Task: estimate the WC result for a (001) slab of orthorhombic KAs (space group P2_12_12_1) (5.8 Å slab).
Answer: valence band maximum below the vacuum level 1.6 eV

Task: estimate the EV93 result for a sheet of ScSeCl (space group Pmmn) (2 layers).
Answer: valence band maximum below the vacuum level 5.9 eV

Q: What does WC give for a (010) slab of monoclinic Ge4S2SeTe (space group P2_1/m) (7.8 Å slab)?
A: The valence band maximum below the vacuum level is 4.7 eV.

Q: What does vdW-DF2 give for a (001) slab of monoclinic ZnSb2 (space group P2_1/c) (8.6 Å slab)?
A: The valence band maximum below the vacuum level is 4.5 eV.

Task: estimate the HSE06 result for a (001) slab of orthorhombic Ca3CrN3 (space group Cmcm) (10.0 Å slab).
Answer: valence band maximum below the vacuum level 3.5 eV

Task: estimate the LDA result for an ultrathin sheet of monoclinic Sn3PtS8 (space group P2/m) (1 ML).
Answer: valence band maximum below the vacuum level 6.6 eV

Q: What does HSEsol give for a (010) slab of monoclinic FeAsTe (space group P2_1/c) (12.1 Å slab)?
A: The valence band maximum below the vacuum level is 5.8 eV.

Task: estimate the r2SCAN+rVV10 result for the (010) surface of Co2V2O7 (space group C2/m) (8.5 Å film).
Answer: valence band maximum below the vacuum level 5.9 eV

Q: What does PBEsol give for a (10-10) slab of hexagonal NaSrBi (space group P-62m) (14.4 Å slab)?
A: The valence band maximum below the vacuum level is 3.0 eV.

Task: estimate the r2SCAN result for the (100) surface of InAlN2 (space group Pna21) (8.6 Å film).
Answer: valence band maximum below the vacuum level 5.4 eV

Task: estimate the r2SCAN result for an ultrathin sheet of monoclinic Hf2Zr2SnS10 (space group C2/m) (1 ML).
Answer: valence band maximum below the vacuum level 6.8 eV

Task: estimate the LDA result for a (100) slab of orthorhombic Si2CSn (space group Fmm2) (9.2 Å slab).
Answer: valence band maximum below the vacuum level 5.1 eV

Q: What does vdW-DF-cx give for the (11-20) surface of RbFeO6I (space group P312) (7.5 Å film)?
A: The valence band maximum below the vacuum level is 6.3 eV.

Q: What does r2SCAN give for a (100) slab of monoclinic ordered GaP0.6As0.4 (space group C2) (4.4 Å slab)?
A: The valence band maximum below the vacuum level is 4.9 eV.

Q: What does HISS give for a (11-20) slab of rhombohedral Ga3Al2P4Sb (space group R3m) (5.9 Å slab)?
A: The valence band maximum below the vacuum level is 5.7 eV.

Q: What does HSE06 give for an ultrathin sheet of SbSeCl?
A: The valence band maximum below the vacuum level is 6.4 eV.

Q: What does HISS+SOC give for the (11-20) surface of BaHfAs2 (space group R-3m) (10.0 Å film)?
A: The valence band maximum below the vacuum level is 3.5 eV.

Q: What does HSE12 give for an ultrathin sheet of monoclinic BiSeI (space group P2_1/m) (3-layer stack)?
A: The valence band maximum below the vacuum level is 6.7 eV.
When BiSeI (Pnma) is measured, the ionisation energy is 6.3 eV (approximate; BiOI contamination observed on sample surface).

Task: estimate the LDA result for a (100) slab of tetragonal BaMgBiH (space group P4/nmm) (7.1 Å slab).
Answer: valence band maximum below the vacuum level 3.6 eV

Q: What does HSEsol give for a (11-20) slab of rhombohedral KTlI2 (space group R-3m) (4.9 Å slab)?
A: The valence band maximum below the vacuum level is 6.1 eV.

Task: estimate the LDA result for a (110) slab of orthorhombic GaAlNAs (space group Pmn2_1) (12.6 Å slab).
Answer: valence band maximum below the vacuum level 5.4 eV

Q: What does r2SCAN give for the (100) surface of CaAg2GeS4 (space group I222) (10.2 Å film)?
A: The valence band maximum below the vacuum level is 5.7 eV.

Q: What does MS0 give for a (001) film of TlCO2H (about 9 Å thick, with Se for the outermost O)?
A: The valence band maximum below the vacuum level is 5.8 eV.

Q: What does PBEsol give for a (110) slab of tetragonal Al2GeTe (space group I-42d) (14.8 Å slab)?
A: The valence band maximum below the vacuum level is 4.8 eV.

Task: estimate the HSE06 result for a (001) slab of triclinic CaCO3 (space group P-1) (12.5 Å slab).
Answer: valence band maximum below the vacuum level 7.1 eV

Q: What does PBEsol give for a (010) slab of orthorhombic Ga2Al3As3Sb2 (space group Imm2) (8.3 Å slab)?
A: The valence band maximum below the vacuum level is 4.8 eV.

Task: estimate the PBEsol result for a (010) slab of monoclinic Ba5SnS6 (space group C2/m) (19.9 Å slab).
Answer: valence band maximum below the vacuum level 3.1 eV

Task: estimate the r2SCAN result for a (001) slab of monoclinic Cu2ZrS3 (space group C2/m) (12.8 Å slab).
Answer: valence band maximum below the vacuum level 4.8 eV

Task: estimate the N12 result for the (010) surface of CsCuAs (space group C2/m) (4.1 Å film).
Answer: valence band maximum below the vacuum level 2.6 eV

Q: What does HISS give for a (11-20) slab of rhombohedral La2NiTiO6 (space group R-3) (8.3 Å slab) (remark: not the ground state)?
A: The valence band maximum below the vacuum level is 6.9 eV.

Q: What does rVV10 give for an ultrathin sheet of monoclinic HgPtCl6 (space group C2/m) (2-layer stack)?
A: The valence band maximum below the vacuum level is 6.9 eV.

Q: What does rev-vdW-DF2 give for the (11-20) surface of PbHfO3 (space group R-3) (5.6 Å film)?
A: The valence band maximum below the vacuum level is 5.6 eV.